Simulation summary

With DFT (LDA), we obtain for perovskite SrTiO3 with 2 Na for Sr and 1 O vacancy in 8 formula units (lowest arrangement found, stress-free, space group Pm, pseudocubic axes a ≤ b ≤ c, single domain at 0 K and fixed strain) (remark: the same calculation in r2SCAN+rVV10 missed its lab check; a very soft mode makes the permittivity uncertain along one axis; the cell is polar, so this may be a frozen ferroelectric's response; its symmetry isn't settled; omits the quantum motion that keeps real SrTiO3 non-polar) a lower bound on the mean static permittivity of 720, a static relative permittivity along the a axis of 285, a total (electronic + ionic) dielectric constant along b of 151 and a lower bound on the static permittivity along c of 1800.